DFT results

With r²SCAN + T-matrix and Boltzmann transport, we obtain for C(O) in baddeleyite-type HfO₂ (mean over crystal directions, 1×10²⁰ cm⁻³ defects of net charge +4, carbon displaced on relaxation to a quasi-interstitial position by the empty threefold oxygen site, scattering by free electrons and holes omitted) (remark: this method missed its lab check on dopants that give free carriers; the defect's scattering is probably a little low; the host's anharmonic force constants fit less well than usual) a lattice thermal conductivity κL at 200 K of 12.4 W/(m K), a lattice thermal conductivity κL at 400 K of 7.22 W/(m K) and a lattice thermal conductivity κL at 600 K of 5.29 W/(m K).